Calculated properties

Q: What does DFT (r2SCAN) give for ZnInAl<sub>4</sub>As<sub>5</sub>Te (space group Pc)?
A: The K<sub>0</sub> is 67 GPa.